| formula | space group | method | ΔH$_f$ [eV/atom] |
|---|---|---|---|
| TaNbMoP$_3$ | #8 | DFT-PBEsol | -0.95 |
| Y3PtZn2 | P4/mmm | r2SCAN+D3(BJ)-ATM | -0.72 |
| AuGaO2 | R-3m | hybrid DFT (HSE06) | -1.19 |
| Zr$_2$WN$_3$ | #164 | DFT (r2SCAN) | -1.24 |